## L-SbOF (Pnma)
r2SCAN+rVV10 results
net magnetization: 0.00 Bohr magnetons per atom

## Y2NH2 (P-3m1, #164)
PBE results
net magnetization: 0.00 Bohr magnetons per atom